Au2AgSn (No. 119) by HSE06 (remark: doubtful: it includes the strain energy of another functional's geometry) => energy of formation 0.0 eV per atom
chalcopyrite copper aluminum disulfide by mBEEF => energy of formation -0.9 eV per atom
RbNiSe2 (No. 119) by PBEsol => energy of formation -0.5 eV per atom
TaCo2P2 (P-3m1) by RPA@r2SCAN => energy of formation -0.6 eV per atom
NbW2Si6 (C222) by PBEsol => energy of formation -0.5 eV per atom
MnPd (No. 123) by HSE06 => energy of formation -0.7 eV per atom
Hf2CS MAX phase (P63/mmc) by OFR2 (remark: doubtful: it includes the strain energy of another functional's geometry) => energy of formation -1.5 eV per atom
Sc3N2 (R-3m) by PBEsol => energy of formation -1.7 eV per atom